DFT results

an extra Ag atom in organosilicate glass (SiCOH) with one methyl group to three Si, charge 0, mean over cells / HSE06 on r²SCAN geometries (remark: not checked against measurements; the glass is a bond-switching model; a lower path may be missing) / Em (10 Å, from lowest-energy site) 0.50 eV
amorphous In-Ga-O with In:Ga = 2:1, O atom (bonded to 3 In and 1 Ga; 2.29 Å from the defect) at an O vacancy with one H 2.8 Å away (charge -1; as H on metal; the missing O was bonded to 2 In and 2 Ga; the metals nearest to the vacant site are In at 1.8 Å, Ga at 1.9 Å, In at 2.2 Å, Ga at 2.5 Å and Ga at 3.6 Å) / LAK on r²SCAN geometries (remark: such values missed their lab check; a learned potential made the glass; metals trap two of the electrons, and in HSE06 such forms are almost never as stable as charge +1; includes a lasting rearrangement of the glass; the sign means little, as η is near 1) / ¹⁷O quadrupole coupling constant (C_Q) 3.74 MHz
a-HfO₂/a-Al₂O₃ stack, O atom (bonded to 4 Hf at 2.11 to 2.53 Å; 4.5 Å from the defect's centre; 3.4 Å into the amorphous HfO2 from the other interface) at an O vacancy (charge +2; 4.1 Å into the amorphous HfO2 from the interface) in a stack / PBEsol ΔSCF on HSE06 geometries (remark: atoms' shifts narrowly missed their lab check; one small model of the interface) / O 1s BE shift vs. the same atom without the defect 0.31 eV / initial-state part of the defect-induced O 1s BE shift (same atom, with vs. without the defect) 0.39 eV / final-state (screening) contribution to the O 1s binding energy shift relative to the same atom in the defect-free structure -0.08 eV
elementary step Al(N(CH₃)₂)2* + NiCl₂* → Al(N(CH₃)₂)2Cl* + NiCl* over NiAl(100) with Al termination / optB88-vdW//rev-vdW-DF2 (remark: the same calculation in rev-vdW-DF2 missed its lab check; the saddle is only one stage's, and another may be higher; DFT didn't follow the whole path) / energy barrier measured from the isolated adsorbed reactants 0.64 eV
single B atom inserted into amorphous Ti₃₅Si₂₂N₄₃, mean of all supercells, at the rate-limiting saddle of the lowest-barrier percolating path / DFT (r2SCAN) (remark: a learned potential made the glass) / B–host nearest-neighbor distance 1.74 Å / coordination number of B 4.7
InGaZnO4 [P2/m], Al on Zn's site next to Li on Zn's site, with its cations ordered, net spin 1 μB at charge +1 and 0 μB at charge 0 / DD-r²SCAN (remark: such barriers missed their lab check, and real ones can be far lower) / classical electron capture barrier at charge +1 from the configuration coordinate diagram 0.72 eV
wurtzite GaN with Ca on 4.17% of the cation sites and Ge on 4.17% of the cation sites, stress-free, one quasi-random Ga44Ca2Ge2N48 cell / r²SCAN+rVV10 / effective number of nearest neighbors of Ga 4.0 / mean bond length at Ga sites 1.946 Å / effective number of nearest neighbors of Ca 4.0 / mean bond length at Ca sites 2.231 Å / effective number of nearest neighbors of Ge 4.0 / mean bond length at Ge sites 1.879 Å
diamond cubic silicon, Au-Li pair (Au_{Si}–Liᵢ), charge -1, spin 1/2, about C1 symmetry, nucleus: Si with 4 Si at 2.36 to 2.37 Å, 5.85 Å from the atom with the most spin / hybrid DFT (HSE06) (remark: the isotropic part lacks core polarization) / smallest-magnitude principal value of the ²⁹Si hyperfine tensor -20.0 MHz / ²⁹Si principal hyperfine coupling constant (intermediate in magnitude) -21.2 MHz / largest-magnitude principal value of the ²⁹Si hyperfine tensor -32.1 MHz
the gas-phase dissociative electron attachment e⁻ + Co(CO)2(NO)(SMe2) → Co(CO)2(NO)⁻ + Me2S / PBE0-D3(BJ)//ωB97X-D3(BJ) (remark: not checked against measurements) / thermodynamic threshold energy at 0 K -0.60 eV
amorphous SrTiO₃ with one added Ru atom, charge state q = 0, arithmetic mean over cells / r²SCAN+rVV10 on r²SCAN geometries (remark: not checked against measurements; a learned potential made the glass; a lower path may be missing) / Em (10 Å, from lowest-energy site) 2.87 eV
A-lanthanum oxide, Y-Zr pair (Y_{La}–Zr_{La}), charge 0, spin 1/2, about Cs symmetry, nucleus: La with 7 O at 2.34 to 2.77 Å, 6.46 Å from the atom with the most spin, mean of 2 alike / PBEsol on HSE06 geometries (remark: this charge is never the stable one) / Voronoi atomic spin population ρ 0.006 electrons
amorphous In-Zn oxide (In:Zn = 1:5), Zn atom (neighbours O at 1.91, 1.93 and 2.02 Å; H at 1.71 Å; nearest metal Zn at 2.72 Å; 1.71 Å from the defect) at interstitial H (charge -1; as H on metal; nearest metals Zn at 1.7 Å, In at 1.9 Å, Zn at 2.7 Å, Zn at 2.8 Å and Zn at 3.0 Å) / LAK on r²SCAN geometries (remark: such values missed their lab check; a learned potential made the glass; usually not the lowest form at this charge; includes a lasting rearrangement of the glass) / zinc-67 quadrupolar coupling C_Q -22.5 MHz / electric field gradient asymmetry parameter 0.64
the aqueous reaction NH2OH + SiH(SiH3)2(OSiH3) → Si(ONH2)(SiH3)2(OSiH3) + H2, undissociated molecules at 1 mol/L in pure water, no explicit solvent / PBE0-D3(BJ)/SMD//B3LYP-D4 (remark: checked against only a few measurements) / reaction free energy at 25 °C -56.1 kJ mol⁻¹
clean Nb(110), ordered monolayer of the phosphonic acid C12H27O3P (R-PO(OH)2 → RPO3H* + ½ H2, R = dodecyl), 4.34 molecules per square nanometre, with 1 in the computational cell / BEEF-vdW on rev-vdW-DF2 geometries (remark: not checked against measurements) / ΔE_rxn per molecule (vs uncoated surface + gas, negative if favourable) -3.43 eV / WF of the uncoated surface 4.68 eV
Sc–O bond cleavage in ScCl₂(H₂O)-OSc(OH)₂(H₂O) (a cluster model of Sc₂O₃) by OH⁻ in aqueous solution, hydrolysis reaction, 3 additional explicit waters, etchant concentration 1 mol/L / ωB97M-V/C-PCM//B3LYP-D4 (remark: this method missed its lab check; the change with temperature is unreliable; the metal has fewer neighbors than in many solids, so may react far more easily than its film; the metal may hold too few waters; ωB97M-V's barriers on metals are below measured ones; forms with a further bridge, which can be much lower, were left out) / base-10 logarithm of the per-bond Eyring rate in s⁻¹ at 80 °C and an etchant concentration of 1 mol L⁻¹ 4.0
amorphous In₂O₃ (a-In₂O₃), In atom (bonded to 6 O at 2.14 to 2.29 Å), no defects, quench #6 / DFT (r2SCAN) (remark: such values missed their lab check, which had only other elements; a learned potential made the glass) / ¹¹⁵In quadrupolar coupling constant C_Q 125 MHz / electric field gradient asymmetry parameter 0.66